DFT results

compound & system & functional & remark & specific resistance added to the clean boundary's [fΩ m²] & specific resistance [fΩ m²] & mean electron reflection probability [%] & Landauer conductance per area [×10¹⁵ S/m²] \\
\hline
O at the Σ9 (221)[1$\bar{1}$0] symmetric tilt boundary in face-centred cubic Ir & replacing Ir, 4.51 solute atoms per nm² & LAK + Landauer transport & the same calculation in r2SCAN missed its lab check on pure metals' clean boundaries; may not be converged & 0.353 & 1.03 & 66.4 & 0.6466 \\
bcc W Σ5 (310)[001] symmetrical tilt grain boundary containing Sn & replacing W, 6.3 solute atoms per nm² & PBEsol + Landauer transport & the same calculation in r2SCAN missed its lab check on pure metals' clean boundaries; the solute changed the boundary's structure; may not be converged & 1.66 & 2.69 & 71.9 & 0.2672 \\